Computed values

SiH3SiH/NbSi2(10-12) (Si-terminated) was studied in rev-vdW-DF2, where its net Bader charge on the adsorbate equals -0.63 e, its work function change on adsorption (one adsorbate per 1.53 nm²) equals -0.25 eV and its highest harmonic wavenumber of the adsorbate equals 2131 cm-1. Within rev-vdW-DF2, cyclo[CCHCH(O)CHCHCH] adsorbed on Ir(211) is found to have a net Bader charge on the adsorbate of -0.64 e, a work function change on adsorption (one adsorbate per 1.09 nm²) of -0.56 eV and a highest harmonic wavenumber of the adsorbate of 3051 cm-1.